Simulation summary

Q: What does DFT (PBEsol) give for a tungsten dopant on a copper site (WCu) in delafossite CuLaO2 in R-3m, rhombohedral (1 of 8 replaced)?
A: The net magnetic moment of the simulation cell (spin only) is 1 μ_B.

Task: estimate the HSE06 hybrid DFT result for a neutral native tantalum interstitial (Ta_{i}) in trigonal ordered Ta0.5Nb0.5C in P31m, trigonal (36-atom host supercell).
Answer: electronic density of states near the Fermi level (within about 0.4 eV) 0.380 states/eV per atom

Q: What does r2SCAN meta-GGA give for monoclinic ordered In0.25Al0.75P0.5As0.5 in Cm, monoclinic?
A: The atomic volume is 22.9 Å³/atom.

Task: estimate the r2SCAN+rVV10 result for W3Mo3Cr2N8 in P3m1.
Answer: electronic density of states near the Fermi level (within about 0.4 eV) 0.487 states/eV per atom

Q: What does EAM (force field) give for the (11-20) surface of Co3PdNi in R3m (6.4 Å film)?
A: The surface energy σ is 1.99 J/m^2.

Q: What does rVV10 give for a bromine dopant on a selenium site (BrSe) (site 5 of 5) in triclinic W3NbSe5Te3 in P1, triclinic (1 of 10 replaced)?
A: The electronic density of states near the Fermi level (within about 0.4 eV) is 0.373 states/eV per atom.

Q: What does PBEsol+SOC give for tetragonal VTiO4 in I4_1md, tetragonal?
A: The theoretical energy band gap is 0.00 eV.

Q: What does r2SCAN meta-GGA give for a neutral vacancy on the tantalum sublattice (VTa) (site 2 of 2) in tetragonal Ta3HfC4 in I4/mmm, tetragonal (32-atom host supercell)?
A: The electronic density of states near the Fermi level (within about 0.4 eV) is 0.232 states/eV per atom.